{"formula": "BaCsSb", "sg": "P6₃/mmc, #194", "xc": "PBEsol", "Debye temperature Θ_D from the average sound velocity [K]": 167.1}